Calculated properties

Crystal & Space group & System & Method & Result & measured \\
\hline
Ba$_{4}$ScNbSe$_{8}$ & C2/m & - & PBE & calculated density 5.028 g/cm3; nearest-neighbor distance averaged over all atoms 2.784 Å; cell length a 17.35 Å; b-axis length 5.125 Å; c-axis length 10.26 Å; lattice angle β of the conventional cell 107.2 degrees & - \\
VTiO$_{4}$ & Cmmm & - & PBE & calculated density 4.361 g/cm3; nearest-neighbor distance averaged over all atoms 1.933 Å; cell length a 6.507 Å; b-axis length 6.566 Å; c-axis length 2.902 Å; ⟨d$_{NN}$⟩ (V site, 6-fold coordination) 1.937 Å & - \\
lanthanum lutetium oxide (LaLuO$_{3}$) & P3m1 & - & PBE & calculated density 8.168 g/cm3; cell length a 3.764 Å; c-axis length 5.996 Å & - \\
ZnV2O6 & C2 & at 10 GPa & PBEsol & calculated density 4.837 g/cm3; nearest-neighbor distance averaged over all atoms 1.732 Å; d$_{min}$(Zn–first shell) 1.911 Å; d$_{max}$ from Zn to its first coordination shell 2.163 Å; dilatation ΔV/V -24.06 % & ZnV2O6 (C2) at ambient pressure: density = 4.38 g/cm³ (single crystal, X-ray density) \\